r2SCAN-D4/SMD//B3LYP-D4 gives the reaction Si(OH)(CH3)(OSiH3)2 + H2O2 → Si(OH)(OCH3)(OSiH3)2 + H2O in aqueous solution (non-ionized species at 1 mol·L⁻¹ in pure water, solvent not modeled explicitly) (remark: checked against only a few measurements) a G(products) − G(reactants) at 25 °C of -318.7 kJ mol⁻¹. ωB97M-V/SMD//B3LYP-D4 gives the transformation of Sn(OH)3(OSnF(OH)2) into SnFCl(OH)2 and Sn(OH)4 by reaction with HCl under aqueous conditions (non-ionized species at 1 mol·L⁻¹ in pure water, solvent not modeled explicitly) (remark: checked against only a few measurements) a G(products) − G(reactants) at 25 °C of -59.3 kJ mol⁻¹ and a reaction electronic energy of -48.1 kJ mol⁻¹. ωB97M-V/C-PCM//B3LYP-D4 gives the conversion of Si(OH)3(OBF(OH)) and H2O2 into BF(OH)(OOH) and Si(OH)4 in water (non-ionized species at 1 mol·L⁻¹ in pure water, solvent not modeled explicitly) (remark: checked against only a few measurements) a G(products) − G(reactants) at 25 °C of 12.0 kJ mol⁻¹. ωB97M-V/C-PCM//B3LYP-D4 gives the reaction HOCl + Si(OH)3(GeH3) → HCl + Si(OH)3(OGeH3) in aqueous solution (non-ionized species at 1 mol·L⁻¹ in pure water, solvent not modeled explicitly) (remark: checked against only a few measurements) a G(products) − G(reactants) at 25 °C of -385.1 kJ mol⁻¹. ωB97M-V/SMD//B3LYP-D4 gives the reaction HCl + Ti(OH)(OSiH3)3 → SiH3(OH) + TiCl(OH)(OSiH3)2 in aqueous solution (non-ionized species at 1 mol·L⁻¹ in pure water, solvent not modeled explicitly) (remark: checked against only a few measurements) a G(products) − G(reactants) at 25 °C of -17.9 kJ mol⁻¹ and a reaction electronic energy of -21.8 kJ mol⁻¹. LC-ωPBE-D3(BJ)/SMD//B3LYP-D4 predicts that the reaction HBr + Al(OH)2(AsH2)(H2O) → AsH3 + AlBr(OH)2(H2O) in aqueous solution (non-ionized species at 1 mol·L⁻¹ in pure water, solvent not modeled explicitly) (remark: checked against only a few measurements) has a G(products) − G(reactants) at 25 °C of -117.5 kJ mol⁻¹. ωB97M-V/C-PCM//B3LYP-D4 gives the reaction HF + Si(OH)2(OSiH3)(CH2CH2CH2NH2) → SiF(OH)2(CH2CH2CH2NH2) + SiH3(OH) in aqueous solution (non-ionized species at 1 mol·L⁻¹ in pure water, solvent not modeled explicitly) (remark: checked against only a few measurements) a G(products) − G(reactants) at 25 °C of -32.0 kJ mol⁻¹. ωB97M-V/SMD//B3LYP-D4 predicts that the reaction Br2 + AlCl2(PH2)(H2O) → PH2Br + AlBrCl2(H2O) in aqueous solution (non-ionized species at 1 mol·L⁻¹ in pure water, solvent not modeled explicitly) (remark: checked against only a few measurements) has a G(products) − G(reactants) at 25 °C of -231.1 kJ mol⁻¹ and a reaction electronic energy of -230.7 kJ mol⁻¹. ωB97M-V/SMD//B3LYP-D4 gives the transformation of ZrF3(OSi(OH)3) into Si(OH)4 and ZrF4 by reaction with HF under aqueous conditions (non-ionized species at 1 mol·L⁻¹ in pure water, solvent not modeled explicitly) (remark: checked against only a few measurements; the continuum hydrates HF too weakly) a G(products) − G(reactants) at 25 °C of -38.8 kJ mol⁻¹ and a reaction electronic energy of -25.9 kJ mol⁻¹. ωB97M-V/SMD//B3LYP-D4 gives the formation of TiF3(OP(O)(OH)2) and Ti(OH)3(NH2) from H3PO4 and Ti(OH)3(NHTiF3) in water (non-ionized species at 1 mol·L⁻¹ in pure water, solvent not modeled explicitly) (remark: checked against only a few measurements) a G(products) − G(reactants) at 25 °C of -72.9 kJ mol⁻¹ and a reaction electronic energy of -84.8 kJ mol⁻¹. ωB97M-V/SMD//B3LYP-D4 gives the formation of P(O)(OH)2(OGe(OH)(GeH3)2) and GeH3(OH) from H3PO4 and Ge(OH)(GeH3)2(OGeH3) in water (non-ionized species at 1 mol·L⁻¹ in pure water, solvent not modeled explicitly) (remark: checked against only a few measurements) a G(products) − G(reactants) at 25 °C of -19.0 kJ mol⁻¹ and a reaction electronic energy of -27.0 kJ mol⁻¹. PBE0-D3(BJ)/SMD//B3LYP-D4 gives the aqueous reaction Si(NH2)3(SiH3) + H2O → Si(OH)(NH2)3 + SiH4 (undissociated molecules at 1 mol/L in pure water, no explicit solvent) (remark: checked against only a few measurements) a G(products) − G(reactants) at 25 °C of -106.2 kJ mol⁻¹.